Computed values

GGA-PBEsol run on Pb2BiTaO6 in P4/mmm, tetragonal finished: electronic DOS in a window of about ±0.2 eV centered on the Fermi energy = 0.171 states/eV per atom